First-principles data

| formula | theory | remark | formation energy relative to CH4(g), NH3(g), H2O(g) and H2(g) [eV] |
|---|---|---|---|
| CNC(CH3)(O)NC adsorbed on Rh(111) | optB88-vdW//rev-vdW-DF2 | the same calculation in rev-vdW-DF2 missed its lab check | 6.18 |